With r²SCAN, we obtain for tetragonal V2Co9Al [#123] a logarithmic volume derivative of the magnetic moment of 1.73 and a bulk modulus of 194 GPa.

With r²SCAN, we obtain for CaYMg2 [P4/mmm] a logarithmic volume derivative of the magnetic moment of 0.12 and a bulk modulus of 34.1 GPa.